{"formula": "surface obtained by adding 2.2 O atoms per nm² to bare Al(110)", "case": "recoil ejection of Al from the surface, single MD trajectory, 8.335 eV outward normal recoil of Al (6 Al-Al, 2 Al-O surface bonds, depth 1.29 Å below the top atom), cell area 0.90 nm², 0 K", "xc": "r²SCAN molecular dynamics", "maximum attractive force on the departing Al atom [eV/Å]": 6.76, "height gained by the aluminum atom at the force maximum [Å]": 0.71, "ejection angle from the surface normal as the Al clears the surface [degrees]": 3, "lateral KE of the ejected Al as it comes clear [eV]": 0.00, "E_kin of the slab at the instant the ejected Al clears the surface [eV]": 2.94, "displacement of the most displaced slab atom as the aluminum atom clears the surface [Å]": 0.49}